Calculated properties

A V_{Na}[0] center in beta2-ThNa2F6 (27 atoms per supercell) was studied in TASK, where its net spin magnetisation per cell equals 1.002 μB and its maximum spin magnetic moment on a single atom equals 0.098 μB.

Within r2SCAN+D3(BJ), HgS (100) (space group P42/mnm, tetragonal) (14.3 Å thick film) is found to have a γ_surf of 0.23 J/m^2.

Within r2SCAN meta-GGA, a Ge_{C} center (next to 1 Hf, 2 Nb and 3 Ta) in Nb2Ta2HfC5 (space group C2/m, monoclinic) (site fraction 1/15) is found to have a lattice parameter along the a axis of 10.19 angstrom, a cell length b of 4.556 angstrom, a cell parameter along the c axis of 7.211 angstrom, an average bond length at the dopant site (6 nearest neighbors) of 2.467 angstrom and a volumetric strain based on volume per atom of 3.831 %.

Within r2SCAN+rVV10, a V_{Br}[0] center in a sheet of BiSeBr (36 atoms per supercell) (remark: doubtful: differences from other cells or methods may come from unequal k-meshes, smearings or other settings) is found to have a maximum spin magnetic moment on a single atom of 0.101 μB.

NiMnBa2As2N (space group P1, triclinic) was studied in MACE-MPA-0 (machine-learned potential) (remark: doubtful: the cell and its end members may not have kept one structure), where its E_mix (ref. Ba2Ni2As2N and Ba2Mn2As2N, both C2/m) equals -53.75 meV per atom.

Within r2SCAN+D3(BJ), a sheet of TaBSe (space group R-3m, rhombohedral) (1-layer slab) is found to have a cleaving energy of 0.59 J/m^2.

PbCs2Cl2Br2 (100) (space group I4/mmm, tetragonal) (5.6 Å thick film) was studied in r2SCAN meta-GGA, where its ionization potential (IP) equals 5.73 eV.

Within r2SCAN+rVV10, the (0001) surface of NiCu2 (space group P-3m1) (12.2 Å film) is found to have a γ_surf of 1.98 J/m^2.

Within GGA-PBEsol, YLaPS (11-20) (space group R3m, rhombohedral) (6.1 Å thick film) is found to have a DOS within ~0.2 eV of EF of 0.419 states/eV per atom.

Within OFR2, a Cl_{O} center in ScGeO (space group P4/nmm, tetragonal) (site fraction 1/8) is found to have a DOS within ~0.4 eV of EF of 0.208 states/eV per atom.

An Al_{In}[0] center (site 1 of 3) in Al2Ga3In3As8 (space group R3m, rhombohedral) (64-atom supercell, referenced to the pure elements) was studied in MS-B86bl (remark: doubtful: it includes the strain energy of another functional's geometry), where its E_f equals -0.84 eV.

Within r2SCAN meta-GGA, Ag substituting for Au in ZrAu (space group P4/mmm) (1 in 16) is found to have a DOS within ~0.4 eV of EF of 0.955 states/eV per atom.

Within rev-vdW-DF2, a Hg_{Tl} center in PdTlF3 (space group Pm-3m, cubic) (site fraction 1/8) is found to have a DOS within ~0.4 eV of EF of 0.315 states/eV per atom.

N substituting for O in MgLa2YO (space group P4/mmm) (1 in 6) was studied in HISS, where its DOS within ~0.4 eV of EF equals 0.695 states/eV per atom.

Pd substituting for Ni in VNi2Al (space group P4/mmm) (1 in 16) was studied in HISS (remark: doubtful: the cells may differ in a second way, such as a distortion that only some of them made, so their differences needn't come from the stated change), where its DOS within ~0.4 eV of EF equals 0.439 states/eV per atom.

Ir2TaZr5 (space group P-4m2, tetragonal) was studied in BEEF-vdW, where its DOS within ~0.4 eV of EF equals 1.134 states/eV per atom and its E_mix (ref. Zr3Ir and Ta3Ir, both Pm-3n) equals 27.21 meV per atom.

PrCsS2 (space group R-3m, rhombohedral) was studied in PBEsol+SOC, where its net spin moment equals 0.49 μB/atom.

A Cu_{Mn} center in MnK2Se2 (space group Ibam, orthorhombic) (site fraction 1/6) was studied in HISS (remark: not the ground state), where its computed maximum gap around the Fermi energy equals 2.324 eV, its computed occupied-unoccupied gap equals 0.678 eV, its net spin magnetisation per cell equals 24 μB and its maximum spin magnetic moment on a single atom equals 4.556 μB.

Within HSE06 hybrid DFT, ordered Ga0.2Al0.8N (100) (space group I-4, tetragonal) (7.0 Å thick film) is found to have a γ_surf of 4.30 J/m^2.

CoLa3 (001) (space group Pnma, orthorhombic) (9.7 Å thick film) was studied in SevenNet-0 (machine-learned potential), where its γ_surf equals 0.57 J/m^2.

A V_{Sc}[0] center (site 3 of 3) in Al4AuSc5 (space group P4/mmm, tetragonal) (40-atom supercell, referenced to the pure elements) was studied in DFT-LDA (remark: doubtful: it includes the strain energy of another functional's geometry), where its E_f equals 1.63 eV.

Within vdW-DF2, a Ta_{i}[0] center in TaCs2F2Br4 (space group C2/m, monoclinic) (36-atom supercell, referenced to the pure elements) (remark: doubtful: it includes the strain energy of another functional's geometry) is found to have an E_f of 2.75 eV.

NiCu4 (space group I4/m, tetragonal) was studied in r2SCAN meta-GGA, where its cell volume per atom equals 11.2 Å³ per atom.

Within HSE12s, the (11-20) surface of Li2SrSe2 (space group P-3m1) (8.6 Å film) is found to have a computed lowest direct band-gap energy E_dir of 3.528 eV.